DFT results

Compound  Space group  System  Method  Remark  Electrical resistivity in the T → 0 limit [micro-ohm cm]  Residual resistivity per unit defect concentration [μΩ cm per % of sites]
Mo3Al  Pm-3n, no. 223  Mo randomly substituted for Al, 12.0 per 100 lattice sites, or 48% of the Al sites, atoms at rest, averaged over directions  PBEsol + Kubo-Greenwood  not checked against measurements  79.4  6.6
WSi2  I4/mmm, no. 139  C atoms randomly occupying interstitial sites, 12.2 per 100 lattice sites, atoms at rest, averaged over directions  PBEsol + Kubo-Greenwood  not checked against measurements; the true value may be far higher, owing to localization; the host has few or slow carriers, so it may be off severalfold; the interstitials may not be on their most stable site; another site could change it twofold or more; a cell changed shape, which a film might not allow  398  33